DFT results

ωB97M-V//r2SCAN+rVV10 predicts that the etch step (*CH2)2(*O)SiF + H2O(g) → (*CH2)(*O)SiF(OH) + *CH3 (H2O breaking the Si-C back bond; CH2 in place of two of the site's O neighbours) on α-cristobalite SiO2(101) with 4.9 single silanols per nm² (1.63 nm² cell) (remark: not checked against measurements) has an adsorption energy before reaction (negative if bound) of -0.55 eV and a reaction energy relative to the separated reactants of -0.56 eV. r2SCAN+rVV10//rev-vdW-DF2 gives the reaction CHCHCH* → C2H2* + CH* on Al/Ni-terminated NiAl(110) (remark: the same calculation in rev-vdW-DF2 missed its lab check) a barrier height from the adsorbed reactant to the transition state of 0.92 eV.